1. cubic RhCo (Fd-3m): MACE-MPA-0 (machine-learned potential) aggregate shear-wave velocity VS 3.405 km/s, θD from elastic constants 479.9 K
2. MgZn2Se3 (Imm2): LDA aggregate shear-wave velocity VS 2.231 km/s, θD from elastic constants 262.4 K
3. monoclinic ordered Si0.5Ge0.5 (P21): r2SCAN aggregate shear-wave velocity VS 3.814 km/s, θD from elastic constants 464.4 K
4. CdSc2S4 (Aem2): MACE-MPA-0 (machine-learned potential) aggregate shear-wave velocity VS 1.768 km/s, θD from elastic constants 195.8 K
5. orthorhombic FePI (Pmn21): PBEsol+U aggregate shear-wave velocity VS 3.284 km/s, θD from elastic constants 415.5 K
6. cubic ZnSe: PBEsol aggregate shear-wave velocity VS 2.321 km/s, θD from elastic constants 274.1 K [experiment: transverse speed of sound 2.46 km/s, Debye temperature 271 K]
7. orthorhombic Ga3AlP3Sb (Amm2): r2SCAN aggregate shear-wave velocity VS 3.371 km/s, θD from elastic constants 394.8 K
8. monoclinic Zr3GeO8 (C2/m): vdW-DF2 aggregate shear-wave velocity VS 4.156 km/s, θD from elastic constants 587.2 K
9. wurtzite GaAs (P63mc): PBEsol aggregate shear-wave velocity VS 2.828 km/s, θD from elastic constants 327.5 K [experiment: GaAs (F-43m): transverse speed of sound 3.35 km/s (300 K); GaAs (zincblende, F-43m): Debye temperature 346 K (from elastic constants)]
10. wurtzite AlP: PBE+D4 aggregate shear-wave velocity VS 4.460 km/s, θD from elastic constants 542.0 K [experiment: AlP (F-43m): Debye temperature 687 K (300 K)]
11. cuprite Cu2O: LDA (remark: doubtful) aggregate shear-wave velocity VS 0.837 km/s, θD from elastic constants 123.9 K [experiment: Debye temperature 182 K (298 K, from Debye-Waller factor, using heavy-atom mass only, X-ray diffraction)]
12. rhombohedral ordered Al0.5In0.5 (R-3m): PBEsol aggregate shear-wave velocity VS 1.074 km/s, θD from elastic constants 131.6 K
13. orthorhombic ordered HfGa0.5Al0.5 (Cmmm): PBE aggregate shear-wave velocity VS 2.409 km/s, θD from elastic constants 301.3 K
14. rhombohedral Mg2TiSiO6 (R-3), R-3 atomic arrangement with 100% mixed pairs: rigid-ion Morse (force field) aggregate shear-wave velocity VS 4.598 km/s, θD from elastic constants 713.0 K
15. trigonal InAl2Sb3 (P3m1): r2SCAN aggregate shear-wave velocity VS 2.462 km/s, θD from elastic constants 258.6 K
16. rhombohedral ordered AlP0.4As0.6 (R3m): PBE+D3(BJ) aggregate shear-wave velocity VS 3.713 km/s, θD from elastic constants 439.8 K
17. 2H-SiC, initial structure: wurtzite: PBEsol aggregate shear-wave velocity VS 7.580 km/s, θD from elastic constants 1140 K [experiment: SiC (3C, F-43m): Debye temperature 1200 K (300 K); SiC (phase not stated): transverse speed of sound 7.54 km/s (ceramic, armour-grade tile, density 3.152 g/cm3, ultrasonic)]
18. rhombohedral ordered AlP0.5As0.5 (R3m): PBEsol aggregate shear-wave velocity VS 3.725 km/s, θD from elastic constants 442.9 K
19. Cd4S2TeSe (P1): Stillinger-Weber (force field) aggregate shear-wave velocity VS 2.400 km/s, θD from elastic constants 262.6 K
20. ScInN2 (Imma): SevenNet-l3i5+D3(BJ) (machine-learned potential) aggregate shear-wave velocity VS 3.837 km/s, θD from elastic constants 555.7 K
21. GeZrO4 (Cmmm): LDA aggregate shear-wave velocity VS 4.402 km/s, θD from elastic constants 658.2 K
22. tetragonal ReMoO6 (P4/mnc): LDA aggregate shear-wave velocity VS 4.511 km/s, θD from elastic constants 622.8 K
23. hexagonal TiWAlC (P-6m2), P-6m2 atomic arrangement with 0% mixed pairs: PET-MAD-S 1.6 (machine-learned potential) aggregate shear-wave velocity VS 3.686 km/s, θD from elastic constants 508.5 K
24. hexagonal HfN (P63mc): LDA aggregate shear-wave velocity VS 1.827 km/s, θD from elastic constants 255.7 K [experiment: HfN (NaCl type, Fm-3m): Debye temperature 291 K (298 K, diffraction, X-ray Debye-Waller factors)]
25. trigonal Al3As2Sb (P3m1): SCAN aggregate shear-wave velocity VS 3.187 km/s, θD from elastic constants 360.9 K
26. fcc Al: PBEsol aggregate shear-wave velocity VS 3.355 km/s, θD from elastic constants 443.1 K [experiment: transverse speed of sound 3040 m/s (298 K, rolled), Debye temperature 390 K (fcc, calorimetric, approximate)]
27. Hf3ZrO8 (P1): PBE aggregate shear-wave velocity VS 3.348 km/s, θD from elastic constants 492.4 K
28. SiO2 (P6222): PBE aggregate shear-wave velocity VS 3.534 km/s, θD from elastic constants 493.8 K [experiment: transverse speed of sound 4.015 km/s (β-quartz, single crystal, 1000 K, Hill average from single-crystal constants, resonance); SiO2 (quartz, P3121): Debye temperature 586 K (single crystal)]
29. monoclinic Mg2CdCaO4 (Cm): PBEsol aggregate shear-wave velocity VS 2.721 km/s, θD from elastic constants 376.5 K
30. stannite Ag2ZnSnS4: r2SCAN aggregate shear-wave velocity VS 1.938 km/s, θD from elastic constants 228.9 K
31. monoclinic ordered Sn0.5Si0.5O2 (C2): PBE aggregate shear-wave velocity VS 2.218 km/s, θD from elastic constants 277.8 K
32. monoclinic B6N5P (Cm): PBEsol aggregate shear-wave velocity VS 9.327 km/s, θD from elastic constants 1611 K